Computed values

With r²SCAN+rVV10+SOC, we obtain for Cd6SeS5 in P31m (remark: doubtful: it includes the strain energy of another functional's geometry) a mixing enthalpy with respect to P63mc CdSe and P63mc CdS of 1.725 meV per atom.